Formula	Space group	System	measured	Method	Result
RbAlPH	P6$_{3}$mc	-	-	LDA	calculated band gap E$_{g}$ 1.96 eV
KHBr$_{2}$	I4/mcm	-	-	GGA-PBEsol	average electron effective mass 0.34 m_0
Sc$_{3}$TaN$_{4}$	Cmmm	-	-	PET-OMAD-S (machine-learned potential)	bulk modulus 229 GPa
Y$_{2}$PtGe	Amm2	-	-	HSE06	calculated band gap E$_{g}$ 0.00 eV
B3 ZnO	-	under biaxial strain of +0.8% in the (110) plane	unstrained ZnO (zinc blende, F-43m): band gap 3.27 eV	r²SCAN	calculated lowest direct bandgap 1.082 eV
beta′-MoO$_{3}$	P2$_{1}$/c	under biaxial strain of -1% in the (001) plane	unstrained MoO3 (Pnma): optical gap 3.05 eV	AK13	calculated band gap E$_{g}$ 1.76 eV
Sn$_{2}$Pb$_{3}$Si$_{3}$	Cmm2	under biaxial strain of +1% in the (001) plane	-	vdW-DF-cx	DOS within ~0.2 eV of E$_{F}$ 0.165 states/eV per atom; E(ε) − E(0) 1.024 meV atom⁻¹; mean in-plane normal stress in the tension-positive convention 0.553 GPa
LaCu$_{2}$Zn$_{2}$	I4/mmm	-	-	GGA-PBEsol	bulk modulus 87 GPa